Simulation summary

[harmonic transition-state theory on rev-vdW-DF2] reaction H2* + F* → HF* + H* on Ru(0001) precovered with 5.9 I per nm², 1.02 nm² cell (remark: this method missed its lab check on clean surfaces' barriers; the barrier may be too high, as the path starts above the reactants' lowest state): log10 of the forward rate constant in s⁻¹ (200 °C, per site at unit coverages) = 2.6, log10 of the forward rate constant in s⁻¹ (300 °C, per site at unit coverages) = 4.2, log10 of the forward rate constant in s⁻¹ (400 °C, per site at unit coverages) = 5.4, log10 of the backward rate constant in s⁻¹ (300 °C, per site at unit coverages) = 6.9
[harmonic transition-state theory on RPBE//rev-vdW-DF2] MoO2F2* → MoOF2* + O* on Mo(110) precovered with 10.7 H/nm², 1.12 nm² cell (remark: only an estimate, as no saddle converged; may be too fast, as any rise to the separated fragments isn't counted): log10 of the forward rate constant in s⁻¹ (200 °C) = 10.1, log10 of the forward rate constant in s⁻¹ (300 °C) = 10.7, log10 of the forward rate constant in s⁻¹ (400 °C) = 11.0, log10 of the reaction probability per collision from the gas (300 °C, if the layer doesn't block it) = 0.0